Calculated properties

According to DFT (r2SCAN), an O atom (bonded to 1 In and 2 Ga; 3.09 Å from the defect) at an O vacancy (charge +2; the missing O was bonded to 1 In and 2 Ga; nearest metals Ga at 1.9 Å, Ga at 2.0 Å, In at 2.4 Å, Ga at 3.3 Å and Ga at 3.5 Å) in low-density amorphous InGaZnO4 (4.75 g/cm³) (remark: such values missed their lab check; a learned potential made the glass) has an oxygen-17 quadrupolar coupling C_Q of 6.13 MHz and an asymmetry parameter η of the electric field gradient tensor of 0.29.